{"formula": "MgS/ZnxMg1−xSe (x = 0.6875) heterostructure on a (001) GaAs substrate", "xc": "HSE06 with spin–orbit coupling", "electron barrier from MgS into Zn0.6875Mg0.3125Se [eV]": -0.508, "hole barrier from MgS into Zn0.6875Mg0.3125Se [eV]": -1.435, "theoretical E_g(MgS) [eV]": 4.534, "theoretical E_g(Zn0.6875Mg0.3125Se) [eV]": 2.591}
{"formula": "InxAl1−xN (x = 0.0625)/In0.25Al0.5625Ga0.1875N heterostructure on a (0001) GaN substrate", "xc": "HSE06 with spin–orbit coupling", "electron barrier from In0.0625Al0.9375N into In0.25Al0.5625Ga0.1875N [eV]": -1.081, "theoretical E_g(In0.0625Al0.9375N) [eV]": 4.718, "theoretical E_g(In0.25Al0.5625Ga0.1875N) [eV]": 3.202}
{"formula": "InxAl1−xAs (x = 0.5625)/InxGa1−xP (x = 0.6875) heterostructure on a (001) In0.6875Ga0.3125P substrate", "xc": "HSE06 with spin–orbit coupling", "electron barrier from In0.5625Al0.4375As into In0.6875Ga0.3125P [eV]": -0.055, "hole barrier from In0.5625Al0.4375As into In0.6875Ga0.3125P [eV]": 0.346, "theoretical E_g(In0.5625Al0.4375As) [eV]": 1.341, "theoretical E_g(In0.6875Ga0.3125P) [eV]": 1.632}
{"formula": "Si/Si1−xGex (x = 0.75) heterostructure on a (001) Si0.5Ge0.5 substrate", "xc": "HSE06 with spin–orbit coupling", "electron barrier from Si into Si0.25Ge0.75 [eV]": 0.583, "hole barrier from Si into Si0.25Ge0.75 [eV]": -0.527, "theoretical E_g(Si) [eV]": 0.793, "theoretical E_g(Si0.25Ge0.75) [eV]": 0.848}
{"formula": "GaAs1−xSbx (x = 0.375)/AlAs1−xSbx (x = 0.4375) heterostructure on a (001) GaAs0.625Sb0.375 substrate", "xc": "HSE06 with spin–orbit coupling", "electron barrier from GaAs0.625Sb0.375 into AlAs0.5625Sb0.4375 [eV]": 0.330, "hole barrier from GaAs0.625Sb0.375 into AlAs0.5625Sb0.4375 [eV]": 0.409, "theoretical E_g(GaAs0.625Sb0.375) [eV]": 0.766, "theoretical E_g(AlAs0.5625Sb0.4375) [eV]": 1.505}
{"formula": "Al0.875Ga0.125P0.75Sb0.25/Ge heterostructure on a (110) GaAs substrate", "xc": "HSE06 with spin–orbit coupling", "remark": "this method failed a lab check: barrier for electrons", "electron barrier from Al0.875Ga0.125P0.75Sb0.25 into Ge [eV]": 0.138}
{"formula": "AlxGa1−xSb (x = 0.1875)/InxGa1−xSb (x = 0.0625) heterostructure on a (001) InAs substrate", "xc": "HSE06 with spin–orbit coupling", "electron barrier from Al0.1875Ga0.8125Sb into In0.0625Ga0.9375Sb [eV]": -0.189, "hole barrier from Al0.1875Ga0.8125Sb into In0.0625Ga0.9375Sb [eV]": -0.105, "theoretical E_g(Al0.1875Ga0.8125Sb) [eV]": 0.810, "theoretical E_g(In0.0625Ga0.9375Sb) [eV]": 0.516}
{"formula": "InAs1−xPx (x = 0.875)/InxGa1−xAs (x = 0.5) heterostructure on a (001) InP substrate", "xc": "HSE06 with spin–orbit coupling", "electron barrier from InAs0.125P0.875 into In0.5Ga0.5As [eV]": -0.233, "hole barrier from InAs0.125P0.875 into In0.5Ga0.5As [eV]": -0.350, "theoretical E_g(InAs0.125P0.875) [eV]": 1.234, "theoretical E_g(In0.5Ga0.5As) [eV]": 0.652}
{"formula": "Si1−xGex (x = 0.75)/Si1−xGex (x = 0.53125) heterostructure on a (001) Si0.25Ge0.75 substrate", "xc": "HSE06 with spin–orbit coupling", "electron barrier from Si0.25Ge0.75 into Si0.46875Ge0.53125 [eV]": -0.228, "hole barrier from Si0.25Ge0.75 into Si0.46875Ge0.53125 [eV]": 0.140, "theoretical E_g(Si0.25Ge0.75) [eV]": 0.925, "theoretical E_g(Si0.46875Ge0.53125) [eV]": 0.836}
{"formula": "ZnS0.25Se0.4375Te0.3125/ZnS0.375Se0.3125Te0.3125 heterostructure on a (001) GaAs substrate", "xc": "HSE06 with spin–orbit coupling", "electron barrier from ZnS0.25Se0.4375Te0.3125 into ZnS0.375Se0.3125Te0.3125 [eV]": 0.037, "hole barrier from ZnS0.25Se0.4375Te0.3125 into ZnS0.375Se0.3125Te0.3125 [eV]": 0.152, "theoretical E_g(ZnS0.25Se0.4375Te0.3125) [eV]": 1.873, "theoretical E_g(ZnS0.375Se0.3125Te0.3125) [eV]": 2.062}
{"formula": "Ca0.5Pb0.5Hf0.25Ti0.75O3/KTaO3 heterostructure on a (001) SrTiO3 substrate", "xc": "a dielectric-dependent hybrid with spin–orbit coupling", "remark": "this method failed a lab check: barrier for electrons", "electron barrier from Ca0.5Pb0.5Hf0.25Ti0.75O3 into KTaO3 [eV]": -0.092}
{"formula": "β-AlGaO3/β-AlIn0.5Ga0.5O3 on β-Ga2O3(−201)", "xc": "a dielectric-dependent hybrid with spin–orbit coupling", "electron barrier from β-AlGaO3 into β-AlIn0.5Ga0.5O3 [eV]": -0.520, "theoretical E_g(β-AlGaO3) [eV]": 6.054, "theoretical E_g(β-AlIn0.5Ga0.5O3) [eV]": 5.128}